DFT results

crystal  space group  theory  net spin moment [μB/atom]
LiYO₂  No. 166  DFT-HSE06  0.00